DFT results

According to GAM, KRuBi2O6 [R3, #146] (-3.6% isotropic strain within the (0001) plane) has a density of states within about 0.2 eV of the Fermi energy of 0.197 states/eV per atom, a degree of spin polarisation around EF of -81.04 % and a largest local spin magnetic moment μ_spin of 1.956 μ_B. At the HSE level, Ti2NiZn5 [I4/mmm, #139] (-1% isotropic strain within the (110) plane) shows a density of states within about 0.2 eV of the Fermi energy of 0.476 states/eV per atom, a ΔE vs. the undeformed cell of 0.998 meV per atom and a direction-averaged in-plane stress σip (positive for tension) of -1.063 GPa. At the r²SCAN level, Y3PSb2 [P-3m1, #164] (+1.5% isotropic strain within the (0001) plane) shows a density of states within about 0.2 eV of the Fermi energy of 0.121 states/eV per atom, a ΔE vs. the undeformed cell of 4.644 meV per atom and a direction-averaged in-plane stress σip (positive for tension) of 1.738 GPa. At the HSE level, La2CuN3 [Immm, #71] ((100) plane strained biaxially by +2.4%, remaining dimensions unchanged) shows a density of states within about 0.2 eV of the Fermi energy of 0.306 states/eV per atom, a largest local spin magnetic moment μ_spin of 0.110 μ_B and a direction-averaged in-plane stress σip (positive for tension) of 8.053 GPa.